DFT results

Ga2PAs (Cm), +2% biaxial strain in the (010) plane | r2SCAN meta-GGA (remark: doubtful) | static k value: 13
Fe5CoNi6 (Cmmm) | PET-OMat-S (machine-learned potential) | lowest optical phonon frequency at Γ (imaginary shown as negative): 142.3 cm^-1